First-principles data

Q: What does harmonic transition-state theory on rev-vdW-DF2 give for Mo(CO)(NO)* dissociation into Mo(NO)* and CO* on Mo(110) (remark: this method missed its lab check on barriers; a ligand is bound by another atom than usual)?
A: The base-10 logarithm of the per-site reverse rate constant in s⁻¹ at 300 °C and unit coverages is 7.2.